Task: estimate the HSE06 on r²SCAN geometries result for Sb interstitial in a-Al$_{2}$O$_{3}$ (defect charge +1, ensemble average over cells) (remark: not checked against measurements; a learned potential made the glass; a lower path may be missing).
Answer: E$_{m}$ (10 Å, from lowest-energy site) 4.53 eV

Q: What does DFT-r2SCAN give for an excess Al atom in a SiC:H dielectric with 42% H (defect charge +1, ensemble average over cells) (remark: not checked against measurements; the glass is a bond-switching model; a lower path may be missing)?
A: The E$_{m}$ (10 Å, from lowest-energy site) is 3.06 eV.